Crystal  Case  Theory  Remark  E − E_Pca2_1 [meV per formula unit]
monoclinic (P21/c) Hf0.5Zr0.5O2 with Sn on 6.25% of the cation sites and uncompensated vacancies on 1.56% of the O sites  stress-free, one quasi-random Hf15Zr15Sn2O63 cell  HSE06 on r2SCAN+rVV10 geometries  not checked against measurements  -50.2
Sn-doped antipolar orthorhombic Pbca HfO2 with 25% of the cation sites occupied by Sn  stress-free, one quasi-random Hf24Sn8O64 cell  LDA  not checked against measurements  -14.2